[PBEsol] CdHgSTe (space group Pm, #6): θD^el = 155.9 K
[vdW-DF2] ZrSiC2 (space group P63mc, #186): θD^el = 464.2 K
[vdW-DF2] lithium gold hydride (LiAuH2) (space group R-3m, #166): θD^el = 209.7 K
[HSE06] Ni-Li compound NiLi3 (space group P4/mmm, #123) (remark: doubtful: it relaxed to a cell whose proportions differ from the given one's by over 8%): θD^el = 273.8 K
[PET-OMat-S (machine-learned potential)] Ta-Ni-Ir compound Ta10NiIr (space group P-1, #2): θD^el = 256.0 K
[PBEsol] yttrium scandium gallium nitride (YSc6GaN8) (space group Cmmm, #65): θD^el = 773.3 K
[WC] cesium rubidium telluride (CsRb3Te2) (space group P-4m2, #115): θD^el = 109.6 K
[r²SCAN] platinum lead fluoride (PtPbF6) (space group R-3, #148): θD^el = 144.5 K
[vdW-DF2] zirconium cobalt bismuth antimonide (Zr2Co2BiSb) (space group P-4m2, #115), m/n superlattice, m = 1, n = 1: θD^el = 309.0 K
[PBEsol] titanium molybdenum carbide (TiMoC) (space group Cm, #8): θD^el = 615.8 K
[PBEsol] ScHfSbO6 (space group P312, #149): θD^el = 505.1 K
[PBEsol] Sr2Nb2O7 (space group C2/m): θD^el = 309.8 K